First-principles data

r²SCAN gives a tin dopant on a silicon site (site 4 of 4) in GeSi2N4 (Pm) (1 out of 8) (remark: doubtful: it includes the strain energy of another functional's geometry) a substitutional energy of 4.10 eV. GGA-PBEsol gives the (10-10) surface of Ru2B3 (P63/mmc) (10.0 Å film) a ⟨dNN⟩ of 2.004 angstrom, a slab thickness d between the centres of the outermost atoms of 8.155 angstrom and a min. internuclear distance of 1.752 angstrom. GGA-PBE gives the (100) facet of ordered GaP0.5As0.5 (C2/m) (film thickness 6.6 Å) a VBM depth below vacuum of 5.40 eV. RPBE predicts that a freestanding sheet of ordered TiCl1.5Br1.5 (remark: doubtful: the cell's symmetry or starting geometry may have kept it from a lower structure) has a calculated largest energy gap near the Fermi level of 1.913 eV and a calculated electronic gap between occupied and empty levels of 0.000 eV. DFT-LDA gives L12 HfIr3 a DOS near EF (about ±0.4 eV) of 0.750 states/eV per atom. r²SCAN predicts that a neutral carbon vacancy in antiperovskite Ti3AlC (35-atom cell, chemical potentials of the pure elements) (remark: doubtful: it includes the strain energy of another functional's geometry) has an E_form of 2.38 eV. DFT-LDA gives a neutral nitrogen vacancy (next to 3 Ga and 1 In) in ordered In0.5Ga0.5N (P3m1) (36-atom cell, chemical potentials of the pure elements) (remark: doubtful: it includes the strain energy of another functional's geometry) an E_form of 3.03 eV. GGA-PBE gives S (Pm-3m) a unit cell dimension a of 2.584 angstrom, a volumetric mass density of 3.086 g cm⁻³, a ⟨dNN⟩ of 2.584 angstrom and a mean interatomic distance between sulfur and its 6 nearest neighbouring atoms of 2.584 angstrom. In the lab, S (octahedral (orthorhombic), Fddd) shows a density of 2.07 g/cm³ (273 K). GGA-PBEsol gives the (11-20) facet of GaAl2Sb3 (P3m1) (film thickness 4.4 Å) an E_vac − E_CBM of 3.57 eV. r²SCAN gives a germanium dopant on a phosphorus site (8-fold site) in K8LiAlP4 (C2/m) (x_Ge = 25%) a net spin magnetization integrated over the cell of 1.027 μ_B and a largest on-site spin moment of 0.340 μ_B. GGA-PBEsol predicts that the (010) facet of W2MoCrN4 (Cm) (film thickness 5.7 Å) has a workfunction of 4.55 eV. GGA-PBEsol predicts that In2Ga3Sb5 (Imm2) has an average volume per atom of 30.9 Å³ per atom. GGA-PBE gives the (10-10) surface of wurtzite ZnSe (P63mc) (3.5 Å film) a surface energy σ of 0.22 J/m^2. Experimentally, ZnSe (F-43m) has a surface energy of 0.6 J/m² ((110) face, fracture energy, fracture experiments). GGA-PBEsol gives a neutral Re-on-Ga antisite in Re2Ni4GaAl (C2/m) (32-atom cell) an average outward displacement of the defect's nearest neighbors of 0.004 angstrom and a maximum atomic displacement in the host lattice of 0.093 angstrom. r²SCAN+D3(BJ) gives ordered TaAs0.5P0.5 (Pc) a calculated E_gap of 0.00 eV. DFT-LDA predicts that Al substituting for Si (site 3 of 3) in Sn2Si5Ge7 (Cm) (1 in 10) (remark: doubtful: it includes the strain energy of another functional's geometry) has a substitutional energy of 0.12 eV.